Calculations on hcp Ir (P63/mmc) with SCAN yield a mean density of states in a window of roughly ±0.4 eV centred on E_F of 1.080 states/eV per atom. Calculations on BaSrZnMoO6 (R-3m) (2/2 superlattice) with revPBE (remark: doubtful: it includes the strain energy of another functional's geometry) yield a formation energy from the elements of -2.09 eV atom⁻¹. With r2SCAN, we obtain for Mg3Zn3SSe5 (Cm) (2/2 superlattice) an average distance between Zn and its 4 nearest neighbours of 2.464 Å and an average distance between Mg and its 4 nearest neighbours of 2.524 Å. With LDA, we obtain for a 2D form of MoSe2 (parallel-stacked bilayer, Se on top of Mo) (remark: doubtful) a CBM depth below vacuum of 4.02 eV. Calculations on Fe2Sb2PS (Pm) with PET-OMat-S (machine-learned potential) yield a mean atomic volume of 16.9 Å³/atom. Calculations on ZrTi2VSi2Ge2 (Pmmm) (2/2 superlattice) with PBEsol yield a formation energy from the elements of -0.48 eV atom⁻¹. Calculations on Ga4SbPAs2 (Pc) (2/2 superlattice) with PET-OMat-S (machine-learned potential) yield a Hill-averaged shear modulus G_H of 37.88 GPa and a Young's modulus (Voigt–Reuss–Hill average) of 93.18 GPa. With LDA, we obtain for a 2D form of VAsBr (bilayer, parallel stacking, As above a hollow site) (remark: doubtful) a vacuum work function of 4.42 eV. Calculations on a 2D form of BiSbSTe2 (parallel-stacked bilayer, Te on top of S) with PBE+D3(BJ) yield a lattice parameter a of 4.175 Å, a mean nearest-neighbour (NN) spacing of 2.959 Å, a z_max − z_min of the atomic positions of 16.70 Å and a center-to-center interlayer distance of 9.763 Å. With PBE, we obtain for a sheet of HfSTe (two layers, turned 180°, Te over Te) a mean density of states in a window of roughly ±0.2 eV centred on E_F of 0.227 states/eV per atom. Calculations on Co2Ni2CuPd (P3m1) (2 + 2 superlattice) with PET-OMat-S (machine-learned potential) yield a formation energy from the elements of 0.08 eV atom⁻¹. With PBEsol, we obtain for Mn2RhCo (Fm-3m) a formation energy from the elements of 0.00 eV atom⁻¹. With PBE, we obtain for GeSi3 (P3m1) a calculated band gap E_g of 0.43 eV. With LDA, we obtain for InGaNAs (Pc) (2/2 superlattice) a mean density of states in a window of roughly ±0.4 eV centred on E_F of 0.161 states/eV per atom. With HSE06@PBE, we obtain for Li2TeO3 (Cc) a calculated band gap E_g of 3.83 eV. Calculations on BaNi2As2 (C2/m) with PBEsol yield a mean atomic volume of 19.5 Å³/atom.